First-principles data

| compound | symmetry | method | Pb²⁺ A-band absorption energy [eV] |
|---|---|---|---|
| Ba2Sc2(B2O5)(BO3)2 | P-1 | r2SCAN with spin-orbit coupling, ΔSCF scaled to measurement | 4.92 |